DFT results

When Al replacing Ga (Al(Ga)) (site 1 of 3) in Ca₄Ga₃Mg (P4/mmm, No. 123) (1 in 12) is calculated with LDA (remark: doubtful: it includes the strain energy of another functional's geometry), the substitution energy is 0.54 eV.
We ran HSE06 on As substituting for Si in Cu2HgSiS4 (Pmn21) (1 in 4) (remark: doubtful: it includes the strain energy of another functional's geometry) and found that its substitution energy is 3.17 eV.
When Te replacing I (Te(I)) (5-fold site) in Ba₄I₄Po (C2/m, No. 12) (1 in 12) is calculated with HSE06 (remark: doubtful: it includes the strain energy of another functional's geometry), the substitution energy is -0.87 eV.
We ran r2SCAN on Al replacing Fe (Al(Fe)) (site 3 of 3) in Fe₂MnNiPt₂ (P4/mmm, No. 123) (1 in 16) (remark: not the ground state) and found that its substitution energy is -1.50 eV.
When Ge substituting for As (site 1 of 2) in Y8SiAs4S3 (R-3m) (1 in 8) is calculated with r2SCAN+D3(BJ), the substitution energy is 1.54 eV.
We ran AM05 on Ge replacing As (Ge(As)) (site 1 of 2) in AsS₂Te (P1, No. 1) (1 in 8) (remark: doubtful: it includes the strain energy of another functional's geometry) and found that its substitution energy is 0.50 eV.
We ran MACE-MPA-0 (machine-learned potential) on As replacing Bi (As(Bi)) in BiIn (P4/nmm, No. 129) (1 in 16) and found that its substitution energy is 0.06 eV.
When Al replacing Si (Al(Si)) (site 1 of 4) in CGe₂Si₂ (Imm2, No. 44) (1 in 20) is calculated with PBEsol (remark: doubtful: it relaxed to a cell whose proportions differ from the given one's by over 8%), the substitution energy is 0.51 eV.
When Ni replacing Rh (Ni(Rh)) (12-fold site) in LaRh₉Sc₂ (C2/m, No. 12) (1 in 27) is calculated with HSE06 (remark: doubtful: it includes the strain energy of another functional's geometry), the substitution energy is 0.17 eV.
When Pb replacing Al (Pb(Al)) in ordered In₀.₇₅Al₀.₂₅As₀.₂₅Sb₀.₇₅ (Amm2, No. 38) (1 in 4) is calculated with HSE06 (remark: doubtful), the substitution energy is 1.45 eV.
When Cd replacing In (Cd(In)) (site 1 of 5) in Cu₁₁In₉ (P2/m, No. 10) (1 in 18) is calculated with HSE06, the substitution energy is -0.07 eV.
When Pb replacing Mg (Pb(Mg)) (5-fold site) in Mg₅Si₃ (I4/mcm, No. 140) (1 in 40) is calculated with r2SCAN, the substitution energy is 0.92 eV.
We ran r2SCAN on Mg replacing Sb (Mg(Sb)) in stephanite (Ag₅S₄Sb) (1 in 4) and found that its substitution energy is -1.04 eV.
We ran MACE-MPA-0+D3(BJ) (machine-learned potential) on Au replacing Pd (Au(Pd)) (6-fold site) in MgO₆Pd₃ (Cmmm, No. 65) (1 in 12) and found that its substitution energy is 1.58 eV.
When Li replacing Pd (Li(Pd)) (4-fold site) in Pd₂Si (P31m, No. 157) (1 in 18) is calculated with r2SCAN, the substitution energy is 0.45 eV.
When Ca replacing Ba (Ca(Ba)) in rhombohedral BaO₃Ti (R3m, No. 160) (1 in 9) is calculated with BEEF-vdW (remark: doubtful: it includes the strain energy of another functional's geometry), the substitution energy is 0.35 eV.
We ran HSE06 on Hf replacing Nb (Hf(Nb)) (6-fold site) in Ba₂Nb₂O₇ (Cmc2₁, No. 36) (1 in 8) (remark: doubtful: two programs disagree under PBEsol) and found that its substitution energy is 1.00 eV.
When Cd replacing Hf (Cd(Hf)) (10-fold site) in Hf₃Te₂ (I4/mmm, No. 139) (1 in 15) is calculated with rev-vdW-DF2, the substitution energy is 1.01 eV.
When Sb substituting for Te in Hg2SeTe (I-42d) (1 in 8) is calculated with PBEsol, the substitution energy is 0.86 eV.
When Zn replacing Al (Zn(Al)) (next to 6 Al, 4 Co and 4 Cu) in Al₄CoCu₂Ru (P4mm, No. 99) (1 in 16) is calculated with MACE-MPA-0 (machine-learned potential), the substitution energy is 0.73 eV.
When Cd substituting for Ga in CaZn2GaSi (I-4m2) (1 in 5) is calculated with HSE06, the substitution energy is 0.40 eV.
When Si replacing As (Si(As)) in Al₂As₂InSb (I4̄m2, No. 119) (1 in 10) is calculated with HSE06 (remark: doubtful: it includes the strain energy of another functional's geometry), the substitution energy is 2.16 eV.
We ran r2SCAN+SOC on Al replacing Mg (Al(Mg)) (12-fold site) in GeMg₂ (P4/nmm, No. 129) (1 in 16) and found that its substitution energy is 0.28 eV.
When Ir replacing Pt (Ir(Pt)) in BPt₂ (P6₃/mmc, No. 194) (1 in 16) is calculated with BLYP (remark: doubtful: it includes the strain energy of another functional's geometry), the substitution energy is 0.32 eV.
We ran SevenNet-0 (machine-learned potential) on Mg substituting for Pt in L12 PtNi3 (Pm-3m) (1 in 8) and found that its substitution energy is -0.18 eV.
When Pt replacing Au (Pt(Au)) (site 1 of 2) in Au₄Ba₈Rh (R3̄m, No. 166) (1 in 8) is calculated with PET-MAD-S 1.6 (machine-learned potential), the substitution energy is -0.05 eV.
When Br replacing Se (Br(Se)) in chalcopyrite CuInSe₂ (1 in 16) is calculated with HSE06 (remark: doubtful: it includes the strain energy of another functional's geometry), the substitution energy is 1.23 eV.
When Tl replacing Ga (Tl(Ga)) in BiGaPt₂Zr₂ (I4̄2d, No. 122) (1 in 4) is calculated with PET-MAD-S 1.6 (machine-learned potential), the substitution energy is 0.86 eV.
When Be replacing Sb (Be(Sb)) (6-fold site) in Sb₄Te₃ (R3̄m, No. 166) (1 in 16) is calculated with optB86b-vdW (remark: doubtful: it includes the strain energy of another functional's geometry), the substitution energy is 0.21 eV.
When Sb replacing Se (Sb(Se)) (site 1 of 3) in ordered MoSe₀.₇₅Te₁.₂₅ (Pm, No. 6) (1 in 6) is calculated with LDA (remark: doubtful: it includes the strain energy of another functional's geometry), the substitution energy is 1.65 eV.
When Se replacing Bi (Se(Bi)) in AsBiK₄Na₂ (P6̄m2, No. 187) (1 in 4) is calculated with r2SCAN, the substitution energy is -1.05 eV.
We ran WC on Ti substituting for Al (next to 6 Al and 6 Co) in Co2Al5 (P63/mmc) (1 in 20) (remark: doubtful: it includes the strain energy of another functional's geometry) and found that its substitution energy is 0.18 eV.